[DFT-PBEsol] ordered Mg0.5Zn0.5S0.25Te0.25Se0.5 in Pmm2 (remark: doubtful): static dielectric constant ε0 = 9.1
[DFT-PBEsol] Rb2HgSiSe4 in I-42m: static dielectric constant ε0 = 10.2
[DFT-PBEsol] SrClBr in R-3m, +1% biaxial strain in the (11-20) plane: static dielectric constant ε0 = 8.4
[DFT-PBEsol] ordered Cd0.25Mg0.75S0.5Te0.5 in Pm (remark: doubtful): static dielectric constant ε0 = 8.6
[r2SCAN+D3(BJ)] MgSnCl6 in R-3: static dielectric constant ε0 = 8.5
[DFT-r2SCAN] AlGaSb2O8 in P2, +0.5% biaxial strain in the (001) plane: static dielectric constant ε0 = 11.7
[DFT-PBEsol] ZnB2GeO6 in R-3: static dielectric constant ε0 = 10.7
[DFT-PBEsol] Cs2PbBr4 in C2/m, +2% (010) biaxial strain, out-of-plane dimension fixed: static dielectric constant ε0 = 13.0
[DFT-PBEsol] NaLiTiTeO6 in R3: static dielectric constant ε0 = 12.8
[DFT-r2SCAN] CaIn2SnO6 in R3, +1.5% biaxial strain parallel to (10-10): static dielectric constant ε0 = 11.7
[DFT-PBEsol] LaNiBi in F-43m (remark: doubtful): static dielectric constant ε0 = 26.5
[DFT-PBEsol] KTlSn2Br6 in R3: static dielectric constant ε0 = 41.3